First-principles data

| formula | space group | system | method | remark | result |
|---|---|---|---|---|---|
| FrScSe<sub>2</sub> | R-3m | on the lattice of FrLuSe2 | r²SCAN | without LO-TO splitting | highest phonon wavenumber at q = 0 (without LO–TO splitting) 247 cm^-1 |
| Ir<sub>5</sub>LiAl<sub>4</sub> | P4/mmm | - | GGA-PBEsol | - | N(E) within ~0.2 eV of E<sub>F</sub> 0.295 states/eV per atom; Hill shear modulus 127.2 GPa; aggregate Young's modulus Y (VRH) 321.2 GPa; elastic tensor component C<sub>11</sub> 395.7 GPa; elastic tensor component C<sub>12</sub> 138.5 GPa; elastic tensor component C<sub>13</sub> 141.9 GPa |
| Mg<sub>4</sub>LaCd | P4/mmm | - | GGA-PBEsol | without LO-TO splitting | highest phonon wavenumber at q = 0 (without LO–TO splitting) 233 cm^-1 |
| Ac<sub>2</sub>Lu<sub>2</sub>Te<sub>5</sub>S | Cm | -0.8% biaxial strain in the (010) plane | HSE06 | - | average volume per atom 32.5 Å³/atom |
| K<sub>2</sub>MoF<sub>5</sub> | P4/mmm | - | GGA-PBEsol | not the ground state; doubtful: two programs disagree under PBEsol | formation energy per atom -2.48 eV/atom |
| Ge4SSeTe2 | R3m | - | HLE17 | - | average electron effective mass 0.26 m_0 |
| CaH<sub>4</sub>O<sub>2</sub>Br<sub>2</sub> | C2/m | - | HSE06 | - | theoretical bandgap 6.16 eV |
| silver thioaluminate | P3m1 | +3% biaxial strain in the (0001) plane, other dimensions held | r²SCAN | - | strain energy 18.25 meV/atom; mean biaxial stress (tension positive) 4.971 GPa |
| CdSn<sub>3</sub>O<sub>4</sub> | Amm2 | +2% biaxial strain in the (001) plane, other dimensions held | r²SCAN+D3(BJ) | - | lowest optical-branch frequency at the BZ center (negative for an imaginary mode) 74.64 cm^-1 |
| K<sub>2</sub>HfI<sub>6</sub> | R-3 | - | vdW-DF | doubtful | direction-averaged hole mass m<sub>h</sub> (harmonic mean) 1.491 m_0 |
| K2MgSnSe4 | I-4 | - | HSE06 | - | theoretical minimum vertical band gap 2.813 eV |
| NaLaTe2 | R3m | - | GGA-PBEsol | - | direction-averaged hole mass m<sub>h</sub> (harmonic mean) 0.515 m_0; Hill shear modulus 10.62 GPa; aggregate Young's modulus Y (VRH) 28.34 GPa; elastic tensor component C<sub>11</sub> 53.48 GPa; elastic tensor component C<sub>12</sub> 18.80 GPa |
| NbVFe | Imma | - | HSE06 | without LO-TO splitting | highest phonon wavenumber at q = 0 (without LO–TO splitting) 418 cm^-1 |
| TaPt | Pmma | +1% uniaxial strain along [001] | r²SCAN | - | average volume per atom 16.3 Å³/atom |
| MoW3 | Immm | -2% biaxial strain in the (010) plane | r²SCAN | - | N(E) within ~0.2 eV of E<sub>F</sub> 0.442 states/eV per atom; average band velocity magnitude at E<sub>F</sub> 7.774 10⁵ m/s; strain energy 23.48 meV/atom; mean biaxial stress (tension positive) -12.18 GPa |
| AlCoF6 | #148 | - | PBEsol+DMFT | - | largest long-lived d-shell local moment in the paramagnetic state 3.821 μB; maximum instantaneous local moment of a d shell 3.842 μB |